## amorphous In-Ga-Zn-O (In:Ga:Zn = 1:2:1), In atom (bonded to 6 O; 3.61 Å from the defect) at interstitial H (charge -1; as a hydroxyl; nearest metals Ga at 2.2 Å, Zn at 2.4 Å, Zn at 2.5 Å, Ga at 2.5 Å and Zn at 2.6 Å)
r2SCAN results
remark: such values missed their lab check, which had only other elements; a learned potential made the glass; metals trap two of the electrons, and in HSE06 such forms are almost never as stable as charge +1; includes a lasting rearrangement of the glass
¹¹⁵In nuclear quadrupole coupling constant (C_Q): 88 MHz
EFG tensor asymmetry: 0.70

## O vacancy with added H and F near the interface of orthorhombic Hf0.5Zr0.5O2(100) on amorphous SiO2, 0.3 Å into the orthorhombic Hf0.5Zr0.5O2 from interface 1
r2SCAN results
remark: one site in one model; a metastable level in HSE06; the same calculation in HSE06 missed its lab check
(+2/+1) charge transition level above the VBM of orthorhombic Hf₀.₅Zr₀.₅O₂: 4.02 eV
(+1/0) charge transition level above the VBM of orthorhombic Hf₀.₅Zr₀.₅O₂: 1.45 eV
(0/-1) charge transition level above the VBM of orthorhombic Hf₀.₅Zr₀.₅O₂: 4.34 eV
(-1/-2) charge transition level above the VBM of orthorhombic Hf₀.₅Zr₀.₅O₂: 4.17 eV

## indium zinc oxide (amorphous, 1 In per 2 Zn), O atom (bonded to 2 In and 2 Zn; 2.88 Å from the defect) at an O vacancy with one H 3.9 Å away (charge -1; as H on metal; the missing O was bonded to 1 In and 3 Zn; the metals nearest to the vacant site are In at 1.7 Å, Zn at 1.8 Å, In at 2.4 Å, In at 2.5 Å and Zn at 3.2 Å)
HSE06 on r2SCAN geometries results
remark: such values missed their lab check; a learned potential made the glass; it may ionize in a larger cell; metals trap two of the electrons, and in HSE06 such forms are almost never as stable as charge +1; includes a lasting rearrangement of the glass; the sign means little, as η is near 1
¹⁷O quadrupolar coupling constant C_Q: 1.50 MHz

## bilayer of WSiGeN4 (N-Ge-N-W-N-Si-N from the bottom) on MoSi2N4 in AbBcBbA CaAbAaC stacking, sites lettered from the bottom, anions in capitals, strained to a common lattice
HSE06 on r2SCAN+rVV10 geometries results
remark: not checked against measurements
Γ-point valence band edge referenced to the upper vacuum level: -5.279 eV
contribution of layer 1 from the bottom to the valence band maximum: 86 %
contribution of layer 2 from the bottom to the valence band maximum: 14 %
EC(K) − E_vac,top: -3.146 eV
fraction of the CBM probability density in layer 1 from the bottom: 100 %
fraction of the CBM probability density in layer 2 from the bottom: 0.00 %

## SiH2Cl adsorbed on Si-terminated MnP-type RhSi(011) (axes b < a < c) precovered with 20.2 Rh per nm², 1.58 nm² cell
optB88-vdW//rev-vdW-DF2 results
remark: the same calculation in rev-vdW-DF2 missed its lab check on clean surfaces; a bond is so stretched that an adsorbate may be little more than its pieces; an adsorbed state may be short-lived
ΔEf (vs. SiH₄(g), HCl(g), H₂(g)): -3.41 eV

## vapor-phase ligand metathesis of ZrF₄ with SiH₂I₂ giving ZrF₃I and SiH₂FI
ωB97X-D3(BJ) results
length of the newly formed Zr–I bond in the first product: 2.68 angstrom
first-product Mayer bond order for the newly created Zr–I bond: 1.08
Hirshfeld stockholder charge on the first product's zirconium atom: 0.88 e
d(Si–F) of the new bond in the second product: 1.60 angstrom
Mayer bond order (MBO) of the newly formed Si–F bond in the second product: 1.11
charge on the silicon centre in the second product by Hirshfeld partitioning: 0.39 e

## single Au atom adsorbed on clean MgO(100)
rev-vdW-DF2 results
remark: the same calculation in r2SCAN+rVV10 missed its lab check on metal adatoms
Eb of the adatom relative to the free atom (negative = bound): -1.077 eV

## pristine AlN(101̄0), ordered monolayer of the sulfonic acid C18H38O3S (R-SO3H → RSO3* + H*, R = octadecyl, H* on a surface anion), 2.59 molecules per nm², 2 per cell
rev-vdW-DF2 results
remark: this kind of calculation missed its lab check; such tilts were far too large
mean θ_tilt (tail axis to surface normal): 61.5 deg

## polar Pca2₁ ZrO₂ with cation-site fractions of 6.25% Sr and 6.25% Mo, stress-free, one quasi-random Zr28Sr2Mo2O64 cell, lowest unconstrained path found for polarization reversal in 32 formula units
r2SCAN+rVV10 results
average volume per cation in the transition-state structure: 34.72 Å^3
theoretical band gap (at the transition state): 2.36 eV

## the reaction HCOOH* → HCO* + OH* on Ir(211) precovered with 1.6 acac per nm², 1.82 nm² cell, acac: acetylacetonate
RPBE//rev-vdW-DF2 results
remark: the layer has a lower arrangement that the search missed; counts from the reactant's rearranged layer; the top may be too high, as its layer is in a higher form than the reactant's; the search may have missed a lower arrangement of the layer; any barrier to entering the layer is left out
transition-state energy relative to the gas-phase reactant: 0.56 eV

## gas-phase reaction Hf(MeCp)2(CH3)2 + HOSiH2OSiH2OH → Hf(OSiH2OSiH2OH)(MeCp)2(CH3) + CH4, path: direct proton transfer from the second OH; second reactant: a molecular model of a pair of neighbouring silanols; surface modeled: silica
ωB97M-V//ωB97X-D3(BJ) results
Eckart κ(T) for the highest transition state at T = 100 °C: 1.1
Eckart κ(T) for the highest transition state at T = 200 °C: 1
Eckart κ(T) for the highest transition state at T = 300 °C: 1
Eckart κ(T) for the highest transition state at T = 400 °C: 1

## amorphous In-Ga-Zn oxide (In:Ga:Zn = 3:1:2), In atom (neighbours O at 2.11, 2.13, 2.16, 2.22, 2.33 and 2.39 Å; nearest metal Ga at 2.90 Å; 3.64 Å from the defect) at an O vacancy (charge +2; the missing O was bonded to 1 In, 2 Ga and 1 Zn; nearest metals Zn at 2.2 Å, Ga at 2.3 Å, Ga at 2.4 Å, In at 2.5 Å and Zn at 3.4 Å)
HSE06 on r2SCAN geometries results
remark: such values missed their lab check, which had only other elements; a learned potential made the glass; the sign means little, as η is near 1
¹¹⁵In nuclear quadrupole coupling constant (C_Q): -200 MHz
EFG tensor asymmetry: 0.94